4-atom ruthenium nucleus on the clean monoclinic ZrO2(-111) surface, lowest-energy structure found, unreacted with the surface / rev-vdW-DF2 (remark: the same calculation in r2SCAN+rVV10 missed its lab check) / formation energy per metal atom (reference: bulk metal): 2.70 eV / Eb = (E_slab + n E_atom − E_cluster/slab)/n: 4.46 eV / energy required to break up into separate 2- and 2-atom clusters on the surface: 2.59 eV
dissociation of adsorbed SiH2 into adsorbed SiH and H on the Co/Si-terminated CoSi(100) surface / RPBE//rev-vdW-DF2 (remark: the top lies below the separated reactants or products) / intrinsic activation energy of the surface step, from the adsorbed reactant: 0.21 eV
WOCl2⁺ + O + 2e⁻ channel in electron ionization of gaseous WO2Cl2 / ωB97M-V//ωB97X-D3(BJ) (remark: not checked against measurements) / 0 K thermochemical threshold energy: 15.64 eV
amorphous InGaZnO4, In atom (bonded to 5 O; 3.27 Å from the defect) at interstitial H (charge -1; as a hydroxyl; nearest metals Ga at 2.3 Å, In at 2.8 Å, In at 2.9 Å, In at 3.2 Å and In at 3.3 Å) / r²SCAN (remark: not checked against measurements; a learned potential made the glass; it may ionize in a larger cell; metals trap two of the electrons, and in HSE06 such forms are almost never as stable as charge +1; without the cell's charged background, about 0.2 eV higher per unit of positive charge; with the core hole its sign may differ) / ΔEB(In 1s, initial state) with respect to the pristine-film In average: -0.34 eV / initial-state In 1s core-level shift (CLS) from the same atom's binding energy in the pristine structure: -0.25 eV
bulk InP (F-43m) in which 1.56% of the phosphorus sites are occupied by tellurium (impurity density 3.1×10²⁰ cm⁻³), r2SCAN+rVV10-optimized lattice of the undoped material, ordered uncharged dopants / r²SCAN (remark: the same calculation in HSE06 missed its lab check) / change in the electron optical mass on including SOC (rigid bands of the undoped host filled with as many electrons): 0.0 %
bixbyite In2O3 (Ia-3), La incorporated on the In sublattice, 1 × 10²⁰ cm⁻³ neutral defects on C2 indium sites / HSE06 (partly with r²SCAN force constants) + T-matrix and Boltzmann transport (remark: the same calculation in r2SCAN missed its lab check) / lattice contribution to the thermal conductivity at 200 K: 18.5 W m⁻¹ K⁻¹ / lattice contribution to the thermal conductivity at 400 K: 8.56 W m⁻¹ K⁻¹ / lattice contribution to the thermal conductivity at 600 K: 5.88 W m⁻¹ K⁻¹
the gas-phase reaction FeCpI(CO)2 → FeI(CO)2 + Cp / a collision-limit estimate on PBE0-D3(BJ) (remark: not checked against measurements; a ground state's spin is unsure) / upper limit of log10 k∞ (k∞ in s⁻¹) at 200 °C: -7.7 / upper limit of log10 k∞ (k∞ in s⁻¹) at 300 °C: -2.5 / upper limit of log10 k∞ (k∞ in s⁻¹) at 400 °C: 1.1
interstitial O in amorphous In-Ga-Zn oxide (In:Ga:Zn = 2:3:1), at a site where it rests at charge 0 as a peroxide ion, with O bonded to Ga at 2.11 Å, In at 2.20 Å, In at 2.54 Å, and O bonded to Ga at 2.16 Å, In at 2.17 Å, In at 2.48 Å, Fermi level at the conduction band minimum, against ½O2 / r²SCAN (remark: a learned potential made the glass; not checked against measurements, and a related check on crystals missed; a single hole may be bound too weakly; one site in one model; includes a lasting rearrangement of the glass; a lower form of another sort isn't counted) / E_form, charge state -1: 0.02 eV
cubic AlRu (Pm-3m), (110)[1-11] shear loading, all other σij = 0 / GGA-PBEsol (remark: not checked against measurements; in r2SCAN an instability sets in before the peak) / critical engineering shear strain at the stress peak: 24.5 %
gas-phase reaction Ir(allyl)(chd) → Ir(allyl) + chd, chd: 1,3-cyclohexadiene / PBE0-D3(BJ) / shortest Ir-C bond length to the leaving ligand in the reactant: 2.102 angstrom / longest iridium-carbon distance to the departing ligand in the reactant: 2.165 angstrom / total WMBO to the leaving ligand: 1.89 / sum of Bader atomic charges over the leaving ligand in the reactant: -0.16 e / electronic bond dissociation energy without fragment relaxation: 521 kJ mol⁻¹
individual Cu ad-atom on Cu(111) whose topmost layer has one in four atoms replaced by Sn / RPBE (remark: not checked against measurements; the added element's arrangement is assumed) / Ea for hopping along the fast-diffusion direction: 0.337 eV / adatom–surface atom exchange barrier, Eex: 0.820 eV
single Rh_ad on TiN(111) + 1 ML O (adlayer at the next N lattice positions) / RPBE (remark: the same calculation in r2SCAN+rVV10 missed its lab check on metal adatoms; an idealized termination) / E_ads (vs. isolated atom, negative = bound): -1.593 eV
F_O in amorphous In-Ga-Zn-O (In:Ga:Zn = 5:1:6), O site, original bond lengths In–O 2.03 Å, Zn–O 2.05 Å, In–O 2.09 Å, Zn–O 2.44 Å / HSE06 (relaxed in HSE06) (remark: a learned potential made the glass; not checked against measurements; one site in one model) / O vacancy filling energy relative to ½F2 (q = 0 empty, q = +1 filled, EF at the CBM, negative if exothermic): -3.87 eV / O vacancy filling energy relative to ½F2 (q = +2 empty, q = +1 filled, EF at the CBM, negative if exothermic): -4.20 eV
hydroxylated α-Al2O3(0001), with 15.3 bridging OH per nm², band of the bend of OH bonded to two Al and Hf (the higher in wavenumber of 2 such; 2 modes per cell) at the reacting site after the step O-H* + HfCl4 → O-HfCl3* + HCl, 1.4 nm² cell / GGA-PBEsol (remark: such values missed their lab check in r2SCAN+rVV10; the product may have lower forms) / intensity-weighted average harmonic wavenumber: 1090 1/cm
clean Ir(111), O atom (bonded to Mo) of intact adsorbed MoO2Cl2, surface concentration Γ = 0.98 nm⁻² / r²SCAN+rVV10 (remark: partly dissociated, with a bond stretched by over 18%; at best metastable, as a reacted form is lower) / d(O–Mo): 1.68 angstrom / height along the surface normal, measured from the adsorbate-free slab's topmost heavy atom: 3.5 angstrom
gaseous Se(vinyl)Cl, name: chloro(vinyl)selenium / binary-encounter-Bethe (BEB) theory on Hartree-Fock orbitals with an ωB97M-V threshold (remark: not checked against measurements) / total electron-impact ionization cross section Q_ion(70 eV): 11.8 Å² / total electron-impact ionization cross section Q_ion(100 eV): 11.2 Å² / total electron-impact ionization cross section Q_ion(200 eV): 8.62 Å² / total electron-impact ionization cross section Q_ion(500 eV): 4.92 Å² / total electron-impact ionization cross section Q_ion(1000 eV): 2.95 Å²
low quartz (SiO2), F incorporated on the O sublattice adjacent to a missing O atom, charge 0, C1 symmetry, local vibrational mode: the only one, mainly a stretch of Si-F, in a phonon gap / HSE06 at r²SCAN's lattice (remark: its lab check passed, but had no case like this; may lie within the host's longitudinal optical band) / wave number within the harmonic approximation: 925 1/cm
bare TiSi2(001) in the C54 phase, reaction Ru(acac)2(CO)2 → Ru(acac)2(CO)* + CO* (with further changes of bonds; Ru(acac)2(CO)2 = bis(acetylacetonato)dicarbonylruthenium), cell footprint 1.57 nm², gas pressure set to 10 Pa / transition-state theory on rev-vdW-DF2//r²SCAN+rVV10 (remark: this method missed its lab check on sticking probabilities; a lower path may exist; a lower, reacted state exists; includes a rearrangement of the surface; the adsorbed molecule has a nearly broken bond; the slab has a lower form; with estimated vibrations) / log10 k_fwd (k_fwd in s⁻¹, adsorbed reactant) at 250 °C: -7.9
B-Ta2O5, B incorporated on the Ta sublattice / r²SCAN (remark: this charge state isn't settled) / Bader charge of the B atom in charge state +4: 2.43 e / Bader charge of the B atom in charge state +3: 2.44 e / Bader charge of the B atom in charge state +2: 2.43 e / Bader charge of the B atom in charge state +1: 2.44 e / Bader charge of the B atom in charge state -2: 2.44 e
vapor-phase elimination of atomic H from (CF3)2CHOH to give (CF3)2COH, parent molecule: hexafluoroisopropanol / r²SCAN-D4//ωB97X-D3(BJ) (remark: not checked against measurements) / ΔE_diss(0 K): 3.82 eV
hydrogen interstitial near the interface between monoclinic HfO2(001) and amorphous SiO2, z = 1.6 Å into a-SiO2 (z = 0 at interface 1), nearest bonded atoms 1 O at q = +1 and 1 Si at q = -1 / HSE06 (remark: one site in one model; a metastable level; includes a wider rearrangement of the stack; the H stays a proton, with its electrons on the stack's own atoms; this method missed its lab check) / defect level (+1/0) measured from the valence band edge of monoclinic HfO2: 5.48 eV / ε(+1/0) below the conduction band minimum of monoclinic HfO2: 0.20 eV / E(+1/0) − EV, with EV of amorphous SiO2: 6.03 eV / Ec − E(+1/0), amorphous SiO2: 1.45 eV / defect level (0/-1) measured from the valence band edge of monoclinic HfO2: 3.17 eV / ε(0/-1) below the conduction band minimum of monoclinic HfO2: 2.51 eV
Al(C2H5)2Cp adsorbed on Al-terminated Al3Ta(110) / optB88-vdW//rev-vdW-DF2 (remark: the same calculation in rev-vdW-DF2 missed its lab check on binding energies; some starts fell apart, so it may be short-lived) / free energy of adsorption with harmonic vibrational contributions at 200 °C and 10 Pa: 0.38 eV / free energy of adsorption with harmonic vibrational contributions at 300 °C and 10 Pa: 0.67 eV / free energy of adsorption with harmonic vibrational contributions at 400 °C and 10 Pa: 0.94 eV
polar orthorhombic (Pca21) Hf0.5Zr0.5O2 with Ce on 12.5% of the cation sites, stress-free, one quasi-random Hf14Zr14Ce4O64 cell, single domain, axis 1 the long one and 3 along the polarization as counted from fluorite / HSE06 (remark: not checked against measurements) / elastic modulus C11: 335 GPa / elastic modulus C22: 400 GPa / elastic modulus C33: 396 GPa / elastic modulus C23: 137 GPa / elastic modulus C13: 106 GPa / elastic modulus C12: 135 GPa
the gas-phase dissociation Sn(NEtMe)4⁻ → Sn(NEtMe)3 + NEtMe⁻ / ωB97M-V//ωB97X-D3(BJ) (remark: not checked against measurements) / dissociation energy at 0 K: 2.23 eV
aqueous cleavage of the Ti-N bond of Ti(NH2)3-NHTi(NH2)3 (a cluster model of a nitrogen-rich nitride of Ti) by HCl, adduct-free direct pathway, 1 M etchant as a preformed complex, 3 added explicit waters / ωB97M-V/C-PCM//B3LYP-D4 (remark: this method missed its lab check; the change with temperature is unreliable; the metal has fewer neighbors than in many solids, so may react far more easily than its film; the metal may hold too few waters; ωB97M-V's barriers on metals are below measured ones; forms with a further bridge, which can be much lower, were left out) / log10 of the pseudo-first-order Eyring rate constant per bond in s⁻¹ at 80 °C and 1 mol/L preassociated etchant: 3.6
aqueous reaction H3PO4 + [Si(O)(OH)2(OSiH3)]⁻ → [Si(O)(OH)2(OP(O)(OH)2)]⁻ + SiH3(OH), pure water as a continuum only, non-dissociated solutes at 1 mol/L / PBE0-D3(BJ)/SMD//B3LYP-D4 (remark: checked against only a few measurements) / G(products) − G(reactants) at 25 °C: -75.1 kJ mol⁻¹
gaseous SiHF2, name: difluorosilyl radical / PBE0-D3(BJ)//ωB97X-D3(BJ) (remark: not checked against measurements) / IP_vert: 9.76 eV / vertical electron affinity (VEA): 0.98 eV / negative-ion vertical detachment energy: 2.17 eV
clean W(110), reaction SiH3(NSi2H6) → SiH2(NSi2H6)* + H* at a full inhibitor layer of (dimethylamino)trimethylsilane (bound by SiMe3(NMe2) → SiC5H14N* + ½ H2; 2.0 per nm²), less one molecule per cell,, 1.48 nm² of surface per supercell / optB88-vdW//r²SCAN+rVV10 (remark: not checked against measurements) / ΔETS (vs. separated reactants): -5.39 eV / ΔE‡ (from the adsorbed state): 0.06 eV / change in transition-state energy on inhibition, inhibited minus uninhibited, most favourable site on each surface: -0.02 eV / energy change of reaction from isolated reactants to adsorbed products: -5.76 eV
N2H4* dissociation to NH2NH* + H* on Cl/Mo(110) with 8.9 Cl atoms/nm², slab area 1.12 × 10⁻¹⁴ cm² per cell / rev-vdW-DF2 (remark: this method missed its lab check on clean surfaces' barriers; the layer rearranges into a higher form than its reference, and a lower one may exist; the barrier may be too high, as the path starts above the reactants' lowest state) / intrinsic activation energy of the surface step, from the adsorbed reactant: 1.00 eV / reverse barrier height, Eb,rev, from products at infinite separation on the surface: 1.51 eV
orthorhombic CuLa2Ge6 (Amm2), lattice parameters b < a < c / r²SCAN / cell length a: 4.244 angstrom / lattice parameter b: 4.110 angstrom / unit-cell parameter c: 22.186 angstrom
reaction Co(iPr-amd)* + H* → Co* + HiPr-amd* on Al/Co-terminated CoAl(110), HiPr-amd: N,N'-diisopropylacetamidine, iPr-amd: N,N'-diisopropylacetamidinate / harmonic transition-state theory on RPBE//rev-vdW-DF2 (remark: the program warned about an electronic state; may include the slab's own magnetism; the saddle is only one stage's, and another may be higher; DFT didn't follow the whole path) / log10 of the forward reaction rate per site in s⁻¹ at unit coverages and 200 °C: 0.6 / log10 of the forward reaction rate per site in s⁻¹ at unit coverages and 300 °C: 2.9 / log10 of the forward reaction rate per site in s⁻¹ at unit coverages and 400 °C: 4.5
cubic Y2O3, missing O atom, charge -1, spin 1/2, about C1 symmetry, nucleus: Y with 5 O at 2.25 to 2.37 Å, with the most spin / r²SCAN on HSE06 geometries / net spin within the atom's Voronoi cell: 0.270 electrons